First-principles data

MgAl2O4 spinel (Fd-3m), Cd on Al's site, with the pure elements as reservoirs by HSE06 (remark: a lower state may be missing; not checked against measurements) -> formation energy (EF = Eg/2) 6.46 eV, thermodynamically stable charge state at EF = E_VBM + Eg/2 -1 e, energy of formation for net charge +1 with the electron chemical potential at the VBM 7.46 eV, energy of formation for net charge 0 with the electron chemical potential at the VBM 8.46 eV, energy of formation for net charge -1 with the electron chemical potential at the VBM 10.05 eV
cubic InAl₃As₄ (P-43m), N interstitial, ordered alloy, chemical potentials referenced to the elemental phases by rev-vdW-DF2 with HSE06 band edges (remark: a lower state may be missing; not checked against measurements) -> formation energy (EF = Eg/2) 1.77 eV, thermodynamically stable charge state at EF = E_VBM + Eg/2 -1 e
Aurivillius-phase SrBi2Ta2O9 (Cmc21), B on Ta's site, with the pure elements as reservoirs by rev-vdW-DF2 with HSE06 band edges (remark: not checked against measurements) -> formation energy (EF = Eg/2) 5.51 eV, thermodynamically stable charge state at EF = E_VBM + Eg/2 -2 e
Ga7AlAs8 (F-43m), Zn on Al's site, an ordered alloy, with the pure elements as reservoirs by HSE06 (remark: not checked against measurements) -> formation energy (EF = Eg/2) 0.70 eV, thermodynamically stable charge state at EF = E_VBM + Eg/2 -1 e, energy of formation for net charge -1 with the electron chemical potential at the VBM 1.44 eV